Calculations on LiZrIrSn (space group F-43m, no. 216) with TM yield a harmonic average of the effective mass of holes over crystal directions of 0.666 m0. Calculations on Hf2ZnN (space group R-3m, no. 166) with LDA yield a volume of 14.7 Å3/atom. With HSE06, we obtain for 2H-YCuO2 (space group P6_3/mmc, no. 194) a volume of 15.3 Å3/atom. With HSE06, we obtain for Tl2PbI4 (space group C2/m, no. 12) (remark: without LO-TO splitting) a highest-frequency Γ mode without LO–TO splitting of 96 cm^-1.